First-principles data

Compound	System	Method	Remark	Infrared intensity (per cell, field normal to the surface) [km/mol]
clean Si(111)-2×2 with adatoms	band of the antisymmetric Si-H stretch of SiH3 bonded to Si (4 modes per cell) at the reacting site after the step Si2H6(g) → SiH3* + SiH3* (at an adatom and the nearest rest atom (bare Si and bare Si)), 1.5 nm² per periodic cell	rev-vdW-DF2	not checked against measurements; the product may have lower forms	1.5
low-cristobalite SiO2(101) (single-silanol coverage: 4.9 nm⁻²)	band of the O-H stretch of weakly hydrogen-bonded OH bonded to Si (2 modes per cell) at the reacting site after the step O-H* + Si(nPr)(OMe)3 → O-Si(nPr)(OMe)2* + MeOH, 1.6 nm² per periodic cell	DFT-PBEsol	not checked against measurements; the product may have lower forms	6.3